Simulation summary

VNiPd2 (I4/mmm) / DFT (r2SCAN) / shear modulus: 91.0 GPa / Young's modulus: 236 GPa / Poisson ratio: 0.30 / density: 10 g/cm³ / hydrostatic bulk modulus: 194 GPa / universal anisotropy index: 0.97
YPdAl6 (P4/mmm) / DFT (r2SCAN) / shear modulus: 50.6 GPa / Young's modulus: 129 GPa / Poisson ratio: 0.27 / density: 3.96 g/cm³ / hydrostatic bulk modulus: 94.5 GPa / universal anisotropy index: 0.33
Zr2Rh2Ga3 (C2/m) / DFT (r2SCAN) / shear modulus: 67.2 GPa / Young's modulus: 176 GPa / Poisson ratio: 0.31 / density: 8.46 g/cm³ / hydrostatic bulk modulus: 152 GPa / universal anisotropy index: 0.43
Hf10C9 (C2/c) / DFT (r2SCAN) / shear modulus: 178 GPa / Young's modulus: 422 GPa / Poisson ratio: 0.19 / density: 12.6 g/cm³ / hydrostatic bulk modulus: 223 GPa / universal anisotropy index: 0.01
Ca6Mg5Zn (Cmmm) / DFT (r2SCAN) / shear modulus: 16.7 GPa / Young's modulus: 41.7 GPa / Poisson ratio: 0.25 / density: 1.96 g/cm³ / hydrostatic bulk modulus: 27.4 GPa / universal anisotropy index: 2.5
LaRh6As4 (P-6m2) / DFT (r2SCAN) / shear modulus: 58.1 GPa / Young's modulus: 158 GPa / Poisson ratio: 0.36 / density: 10 g/cm³ / hydrostatic bulk modulus: 187 GPa / universal anisotropy index: 0.39
Mn2FeAl (Imm2) / DFT (r2SCAN) / shear modulus: 77.4 GPa / Young's modulus: 186 GPa / Poisson ratio: 0.20 / density: 6.18 g/cm³ / hydrostatic bulk modulus: 104 GPa / universal anisotropy index: 2.0
Ca4In3Si (Pmm2) / DFT (r2SCAN) / shear modulus: 21.5 GPa / Young's modulus: 54.4 GPa / Poisson ratio: 0.27 / density: 3.80 g/cm³ / hydrostatic bulk modulus: 38.2 GPa / universal anisotropy index: 1.8
La2MgAu3Zn4 (P-4m2) / DFT (r2SCAN) / shear modulus: 20.7 GPa / Young's modulus: 57.4 GPa / Poisson ratio: 0.38 / density: 9.17 g/cm³ / hydrostatic bulk modulus: 82.2 GPa / universal anisotropy index: 1.1
ScFeGa (Imma) / DFT (r2SCAN) / shear modulus: 63.7 GPa / Young's modulus: 159 GPa / Poisson ratio: 0.25 / density: 5.98 g/cm³ / hydrostatic bulk modulus: 104 GPa / universal anisotropy index: 0.18
CuTaNbTe4 (Pm) / DFT (r2SCAN) / shear modulus: 32.9 GPa / Young's modulus: 83.9 GPa / Poisson ratio: 0.28 / density: 8.10 g/cm³ / hydrostatic bulk modulus: 61.6 GPa / universal anisotropy index: 0.41
Y2PdPt3Si4 (P-4m2) / DFT (r2SCAN) / shear modulus: 54.1 GPa / Young's modulus: 146 GPa / Poisson ratio: 0.35 / density: 9.51 g/cm³ / hydrostatic bulk modulus: 162 GPa / universal anisotropy index: 0.61
YPd2Ga5 (Immm) / DFT (r2SCAN) / shear modulus: 32.2 GPa / Young's modulus: 87.6 GPa / Poisson ratio: 0.36 / density: 7.66 g/cm³ / hydrostatic bulk modulus: 105 GPa / universal anisotropy index: 0.35
Fe3Ir2Pt (P4/mmm) / DFT (r2SCAN) / shear modulus: 111 GPa / Young's modulus: 288 GPa / Poisson ratio: 0.30 / density: 15.3 g/cm³ / hydrostatic bulk modulus: 236 GPa / universal anisotropy index: 1.0
HfPdAuIn (F-43m) / DFT (r2SCAN) / shear modulus: 27.4 GPa / Young's modulus: 77.4 GPa / Poisson ratio: 0.42 / density: 13.5 g/cm³ / hydrostatic bulk modulus: 153 GPa / universal anisotropy index: 14
La2Mo3O12 (C2/c) / DFT (r2SCAN) / shear modulus: 29.1 GPa / Young's modulus: 75.0 GPa / Poisson ratio: 0.29 / density: 4.87 g/cm³ / hydrostatic bulk modulus: 57.1 GPa / universal anisotropy index: 0.50 [experiment: density = 4.77 g/cm³ (given as specific gravity)]
Ba2NbWO6 (Fm-3m) / r²SCAN+U / shear modulus: 94.6 GPa / Young's modulus: 240 GPa / Poisson ratio: 0.27 / density: 7.74 g/cm³ / hydrostatic bulk modulus: 171 GPa / universal anisotropy index: 0.24
V2MnIr (F-43m) / DFT (r2SCAN) / shear modulus: 108 GPa / Young's modulus: 274 GPa / Poisson ratio: 0.27 / density: 10.6 g/cm³ / hydrostatic bulk modulus: 195 GPa / universal anisotropy index: 0.08
Ba3SrBi2O9 (P-3m1) / DFT (r2SCAN) / shear modulus: 49.7 GPa / Young's modulus: 128 GPa / Poisson ratio: 0.29 / density: 7.07 g/cm³ / hydrostatic bulk modulus: 98.5 GPa / universal anisotropy index: 0.50
CaPdAl (Pbcm) / DFT (r2SCAN) / shear modulus: 30.5 GPa / Young's modulus: 79.6 GPa / Poisson ratio: 0.30 / density: 4.61 g/cm³ / hydrostatic bulk modulus: 66.5 GPa / universal anisotropy index: 1.2
hexagonal Pd2Ge / DFT (r2SCAN) / shear modulus: 43.0 GPa / Young's modulus: 119 GPa / Poisson ratio: 0.38 / density: 10.5 g/cm³ / hydrostatic bulk modulus: 165 GPa / universal anisotropy index: 1.9 [experiment: density = 10.69 g/cm³ (Fe2P type, X-ray density)]
TiNiPdAu (I-4m2) / DFT (r2SCAN) / shear modulus: 69.5 GPa / Young's modulus: 186 GPa / Poisson ratio: 0.34 / density: 11.9 g/cm³ / hydrostatic bulk modulus: 193 GPa / universal anisotropy index: 1.6
V6PdSi (Pm-3) / DFT (r2SCAN) / shear modulus: 91.9 GPa / Young's modulus: 240 GPa / Poisson ratio: 0.31 / density: 6.89 g/cm³ / hydrostatic bulk modulus: 206 GPa / universal anisotropy index: 0.12
La2InGa (P4/mmm) / DFT (r2SCAN) / shear modulus: 24.3 GPa / Young's modulus: 63.3 GPa / Poisson ratio: 0.30 / density: 6.65 g/cm³ / hydrostatic bulk modulus: 53.2 GPa / universal anisotropy index: 2.1
Ca2Fe2CP2 (C2/m) / DFT (r2SCAN) / shear modulus: 53.4 GPa / Young's modulus: 129 GPa / Poisson ratio: 0.20 / density: 3.92 g/cm³ / hydrostatic bulk modulus: 71.0 GPa / universal anisotropy index: 0.65
Co5Zn2SiB2 (P4/mbm) / DFT (r2SCAN) / shear modulus: 124 GPa / Young's modulus: 317 GPa / Poisson ratio: 0.28 / density: 8.06 g/cm³ / hydrostatic bulk modulus: 238 GPa / universal anisotropy index: 0.11
W4Mn (I4/m) / DFT (r2SCAN) / shear modulus: 113 GPa / Young's modulus: 295 GPa / Poisson ratio: 0.30 / density: 17.1 g/cm³ / hydrostatic bulk modulus: 251 GPa / universal anisotropy index: 0.02
K7Nb(SO4)6 (R-3) / DFT (r2SCAN) / shear modulus: 14.8 GPa / Young's modulus: 37.4 GPa / Poisson ratio: 0.27 / density: 2.52 g/cm³ / hydrostatic bulk modulus: 26.7 GPa / universal anisotropy index: 0.98
TaCoRuIr (Pmmm) / DFT (r2SCAN) / shear modulus: 139 GPa / Young's modulus: 356 GPa / Poisson ratio: 0.28 / density: 15.9 g/cm³ / hydrostatic bulk modulus: 267 GPa / universal anisotropy index: 0.99
La6PdGe2 (P-62m) / DFT (r2SCAN) / shear modulus: 17.0 GPa / Young's modulus: 45.7 GPa / Poisson ratio: 0.34 / density: 6.82 g/cm³ / hydrostatic bulk modulus: 48.7 GPa / universal anisotropy index: 0.51
Sr2Pd3Si5 (Ibam) / DFT (r2SCAN) / shear modulus: 50.2 GPa / Young's modulus: 130 GPa / Poisson ratio: 0.29 / density: 5.77 g/cm³ / hydrostatic bulk modulus: 102 GPa / universal anisotropy index: 0.33
H2Si2O3 (R-3) / r²SCAN+rVV10 / shear modulus: 7.8 GPa / Young's modulus: 19.6 GPa / Poisson ratio: 0.26 / density: 2.09 g/cm³ / hydrostatic bulk modulus: 13.5 GPa / universal anisotropy index: 2.4 [experiment: density = 1.88 g/cm³ (293 K)]